r²SCAN run on rhombohedral In₂GaAlP₄ (space group R3m, No. 160), at the lattice parameters of In₂GaAlAs₄ finished: nearest-neighbor distance averaged over all atoms = 2.508 Å, mean bond length between the P site and its 4 nearest neighbours = 2.554 Å